Computed values

compound	method	remark	result
non-crystalline Zr0.47Hf0.27Pb0.26O1.74	r²SCAN+rVV10	a learned potential made the glass	density 7.276 g/cm³; Young's modulus 88.4 GPa; mean coordination of the cations 5.98; mean bond length 2.194 Å; formation energy -3.20 eV/atom
non-crystalline As0.3Sb0.24Te0.26Se0.2	r²SCAN+rVV10	a learned potential made the glass	density 5.354 g/cm³; Young's modulus 20.8 GPa; mean coordination 2.65; mean bond length 2.671 Å; formation energy 0.00149 eV/atom